crystal & symmetry & theory & remark & alloy formation enthalpy from the P-62m parent compounds FeNiAs and FeNiSb [meV atom⁻¹] \\
\hline
Fe3Ni3SbAs2 & P-62m & r2SCAN+rVV10 & not the ground state; doubtful: it includes the strain energy of another functional's geometry & 6.635 \\